Simulation summary

* low-density amorphous InGaZnO4 (4.75 g/cm³), Zn atom (bonded to 4 O; 3.59 Å from the defect) at two interstitial H from a split H2 (charge 0; as one H on metal and a hydroxyl; the metals nearest to either H are Zn at 1.9 Å, In at 1.9 Å, Ga at 2.4 Å, In at 2.5 Å and Zn at 3.2 Å): HSE06 on r²SCAN geometries (remark: such values missed their lab check; a learned potential made the glass) ⁶⁷Zn NMR quadrupolar coupling parameter C_Q -18.1 MHz
* In-Ga-Zn oxide (amorphous, 2:1:3 metal atomic ratio), Zn atom (bonded to 4 O; 2.57 Å from the defect) at an O vacancy holding two H (charge +2; as one H on metal and a hydroxyl; the missing O was bonded to 2 In and 2 Zn; nearest metals In at 2.1 Å, In at 2.2 Å, Zn at 2.6 Å, Zn at 3.1 Å and Zn at 3.2 Å): r²SCAN (remark: such values missed their lab check; a learned potential made the glass) ⁶⁷Zn NMR quadrupolar coupling parameter C_Q -22.8 MHz, quadrupolar asymmetry 0.86
* non-crystalline In-Zn oxide of metal composition In:Zn = 1:5, Zn atom (bonded to 3 O; to 4 O without the defect; 2.58 Å from the defect) at an O vacancy with one H 3.5 Å away (charge -1; as H on metal; the missing O was bonded to 1 In and 3 Zn; the metals nearest to the vacant site are In at 1.6 Å, Zn at 1.9 Å, Zn at 2.6 Å, Zn at 2.6 Å and Zn at 3.0 Å): HSE06 on r²SCAN geometries (remark: such values missed their lab check; a learned potential made the glass; metals trap two of the electrons, and in HSE06 such forms are almost never as stable as charge +1; includes a lasting rearrangement of the glass) ⁶⁷Zn NMR quadrupolar coupling parameter C_Q 54.6 MHz
* non-crystalline Ga-Zn oxide of metal composition Ga:Zn = 1:1, Zn atom (bonded to 5 O at 1.91 to 2.28 Å), quenched sample no. 4, free of defects: HSE06 on r²SCAN geometries (remark: such values missed their lab check; a learned potential made the glass) ⁶⁷Zn NMR quadrupolar coupling parameter C_Q 34.9 MHz
* amorphous In-Zn oxide (In:Zn = 5:1), Zn atom (bonded to 4 O at 1.85 to 2.00 Å), defect-free, quenched sample 4: r²SCAN (remark: such values missed their lab check; a learned potential made the glass) ⁶⁷Zn NMR quadrupolar coupling parameter C_Q 24.3 MHz, quadrupolar asymmetry 0.77
* non-crystalline Ga-Zn oxide of metal composition Ga:Zn = 1:5, Zn atom (bonded to 4 O; to 5 O without the defect; 3.17 Å from the defect) at an O vacancy holding two H (charge +2; as one H on metal and a hydroxyl; the missing O was bonded to 1 Ga and 3 Zn; nearest metals Ga at 1.7 Å, Zn at 2.1 Å, Zn at 2.1 Å, Zn at 2.3 Å and Zn at 3.4 Å): HSE06 on r²SCAN geometries (remark: such values missed their lab check; a learned potential made the glass) ⁶⁷Zn NMR quadrupolar coupling parameter C_Q -16.8 MHz
* non-crystalline Ga-Zn oxide of metal composition Ga:Zn = 1:2, Zn atom (bonded to 4 O at 1.90 to 2.06 Å), quenched sample no. 5, free of defects: HSE06 on r²SCAN geometries (remark: such values missed their lab check; a learned potential made the glass) ⁶⁷Zn NMR quadrupolar coupling parameter C_Q 17.7 MHz
* In-Ga-Zn oxide (amorphous, 3:1:2 metal atomic ratio), Zn atom (bonded to 4 O; 3.59 Å from the defect) at an O vacancy with one H 4.4 Å away (charge -1; as H on metal; the missing O was bonded to 3 In; the metals nearest to the vacant site are In at 1.5 Å, In at 2.2 Å, Ga at 2.5 Å, In at 2.7 Å and In at 3.5 Å): r²SCAN (remark: such values missed their lab check; a learned potential made the glass; it may ionize in a larger cell; metals trap two of the electrons, and in HSE06 such forms are almost never as stable as charge +1; includes a lasting rearrangement of the glass) ⁶⁷Zn NMR quadrupolar coupling parameter C_Q 15.0 MHz, quadrupolar asymmetry 0.62
* In-Ga-Zn oxide (amorphous, 2:1:2 metal atomic ratio), Zn atom (bonded to 5 O; 3.54 Å from the defect) at an O vacancy (charge +2; the missing O was bonded to 2 In, 1 Ga and 1 Zn; nearest metals Ga at 1.6 Å, Zn at 1.9 Å, In at 2.5 Å, In at 2.7 Å and In at 3.3 Å): r²SCAN (remark: such values missed their lab check; a learned potential made the glass; includes a lasting rearrangement of the glass) ⁶⁷Zn NMR quadrupolar coupling parameter C_Q -8.5 MHz, quadrupolar asymmetry 0.48
* In-Ga-Zn oxide (amorphous, 1:3:6 metal atomic ratio), Zn atom (bonded to 4 O; 3.79 Å from the defect) at an O vacancy (charge +2; the missing O was bonded to 1 In and 3 Zn; nearest metals Zn at 2.2 Å, Zn at 2.2 Å, Zn at 2.3 Å, In at 2.4 Å and Zn at 3.0 Å): HSE06 on r²SCAN geometries (remark: such values missed their lab check; a learned potential made the glass; includes a lasting rearrangement of the glass) ⁶⁷Zn NMR quadrupolar coupling parameter C_Q 25.7 MHz
* In-Ga-Zn oxide (amorphous, 1:1:4 metal atomic ratio), Zn atom (with a share of the trapped electrons; neighbours O at 1.87, 2.00 and 2.49 Å; nearest metal Zn at 2.48 Å; 1.58 Å from the defect) at an O vacancy with one H 3.8 Å away (charge -1; as H on metal; the missing O was bonded to 1 In, 1 Ga and 2 Zn; the metals nearest to the vacant site are Zn at 1.6 Å, In at 1.6 Å, Zn at 2.1 Å, Zn at 2.4 Å and Ga at 2.9 Å): r²SCAN (remark: such values missed their lab check; a learned potential made the glass; it may ionize in a larger cell; metals trap two of the electrons, and in HSE06 such forms are almost never as stable as charge +1) ⁶⁷Zn NMR quadrupolar coupling parameter C_Q 39.1 MHz, quadrupolar asymmetry 0.54
* In-Ga-Zn oxide (amorphous, 3:2:1 metal atomic ratio), Zn atom (bonded to 3 O and 1 H; to 4 O without the defect; 1.81 Å from the defect) at an O vacancy holding one H (charge -1; as H on metal; the missing O was bonded to 2 In, 1 Ga and 1 Zn; nearest metals Zn at 1.8 Å, Ga at 2.0 Å, In at 2.2 Å, In at 2.6 Å and In at 3.3 Å): HSE06 on r²SCAN geometries (remark: such values missed their lab check; a learned potential made the glass; it may ionize in a larger cell; metals trap two of the electrons, and in HSE06 such forms are almost never as stable as charge +1; includes a lasting rearrangement of the glass) ⁶⁷Zn NMR quadrupolar coupling parameter C_Q 29.8 MHz
* amorphous Ga-Zn oxide (Ga:Zn = 5:1), Zn atom (bonded to 4 O at 1.95 to 2.02 Å), defect-free, quenched sample 6: r²SCAN (remark: such values missed their lab check; a learned potential made the glass) ⁶⁷Zn NMR quadrupolar coupling parameter C_Q -9.8 MHz, quadrupolar asymmetry 0.24
* amorphous In-Ga-Zn oxide (In:Ga:Zn = 10:1:1), Zn atom (bonded to 5 O; to 4 O without the defect; 3.51 Å from the defect) at an O vacancy holding one H (charge -1; as H on metal; the missing O was bonded to 2 In and 1 Ga; nearest metals In at 1.6 Å, In at 2.1 Å, Ga at 2.4 Å, Zn at 3.6 Å and In at 3.9 Å): LAK on r²SCAN geometries (remark: such values missed their lab check; a learned potential made the glass; it may ionize in a larger cell; metals trap two of the electrons, and in HSE06 such forms are almost never as stable as charge +1) ⁶⁷Zn NMR quadrupolar coupling parameter C_Q 17.0 MHz
* amorphous In-Ga-Zn oxide (In:Ga:Zn = 1:1:2), Zn atom (bonded to 4 O; 2.71 Å from the defect) at interstitial H (charge -1; as a hydroxyl; nearest metals Zn at 2.4 Å, Zn at 2.5 Å, Zn at 2.6 Å, Zn at 2.7 Å and In at 2.8 Å): LAK on r²SCAN geometries (remark: such values missed their lab check; a learned potential made the glass; it may ionize in a larger cell; metals trap two of the electrons, and in HSE06 such forms are almost never as stable as charge +1) ⁶⁷Zn NMR quadrupolar coupling parameter C_Q 7.1 MHz
* In-Ga-Zn oxide (amorphous, 2:3:1 metal atomic ratio), Zn atom (bonded to 4 O; 3.23 Å from the defect) at an O vacancy with one H 2.6 Å away (charge -1; as H on metal; the missing O was bonded to 3 In; the metals nearest to the vacant site are In at 1.5 Å, In at 2.0 Å, In at 2.3 Å, Ga at 3.1 Å and Zn at 3.2 Å): r²SCAN (remark: such values missed their lab check; a learned potential made the glass; metals trap two of the electrons, and in HSE06 such forms are almost never as stable as charge +1) ⁶⁷Zn NMR quadrupolar coupling parameter C_Q 26.6 MHz, quadrupolar asymmetry 0.75
* non-crystalline In-Zn oxide of metal composition In:Zn = 1:3, Zn atom (bonded to 3 O and 1 H; to 4 O without the defect; 1.91 Å from the defect) at an O vacancy holding two H (charge +2; as one H on metal and a hydroxyl; the missing O was bonded to 4 Zn; nearest metals Zn at 1.9 Å, Zn at 1.9 Å, Zn at 2.1 Å, Zn at 3.2 Å and Zn at 3.4 Å): r²SCAN (remark: such values missed their lab check; a learned potential made the glass) ⁶⁷Zn NMR quadrupolar coupling parameter C_Q 26.5 MHz, quadrupolar asymmetry 0.23
* non-crystalline In-Zn oxide of metal composition In:Zn = 1:2, Zn atom (bonded to 5 O; to 6 O without the defect; 2.33 Å from the defect) at an O vacancy (charge 0; the missing O was bonded to 4 Zn; nearest metals Zn at 1.4 Å, Zn at 1.6 Å, Zn at 1.7 Å, Zn at 2.3 Å and Zn at 3.1 Å): HSE06 on r²SCAN geometries (remark: such values missed their lab check; a learned potential made the glass; the sign means little, as η is near 1) ⁶⁷Zn NMR quadrupolar coupling parameter C_Q -15.6 MHz
* In-Ga-Zn oxide (amorphous, 1:3:2 metal atomic ratio), Zn atom (bonded to 3 O; to 4 O without the defect; 1.78 Å from the defect) at an O vacancy (charge 0; the missing O was bonded to 1 In, 1 Ga and 2 Zn; nearest metals In at 1.5 Å, Zn at 1.8 Å, Ga at 2.0 Å, Zn at 2.5 Å and Ga at 3.6 Å): r²SCAN (remark: such values missed their lab check; a learned potential made the glass) ⁶⁷Zn NMR quadrupolar coupling parameter C_Q -13.5 MHz, quadrupolar asymmetry 0.27
* amorphous In-Zn oxide (In:Zn = 2:1), Zn atom (bonded to 4 O; 2.44 Å from the defect) at interstitial H (charge -1; as a hydroxyl; nearest metals Zn at 2.3 Å, Zn at 2.4 Å, Zn at 2.7 Å, In at 2.7 Å and In at 3.0 Å): r²SCAN (remark: such values missed their lab check; a learned potential made the glass; it may ionize in a larger cell; metals trap two of the electrons, and in HSE06 such forms are almost never as stable as charge +1) ⁶⁷Zn NMR quadrupolar coupling parameter C_Q 35.7 MHz, quadrupolar asymmetry 0.32
* amorphous Ga-Zn oxide (Ga:Zn = 2:1), Zn atom (bonded to 4 O; 3.54 Å from the defect) at interstitial H (charge +1; as a hydroxyl; nearest metals Ga at 2.5 Å, Zn at 2.6 Å, Ga at 3.2 Å, Zn at 3.3 Å and Ga at 3.3 Å): r²SCAN (remark: such values missed their lab check; a learned potential made the glass; includes a lasting rearrangement of the glass) ⁶⁷Zn NMR quadrupolar coupling parameter C_Q 46.4 MHz, quadrupolar asymmetry 0.85